alpha-Tb2S3: theory against experiment

Density: calculated: HSE06+D3 6.63 g/cm³; HSE06 6.35 g/cm³; r2SCAN 6.31 g/cm³ | experiment: 6.28 g/cm³ (orthorhombic)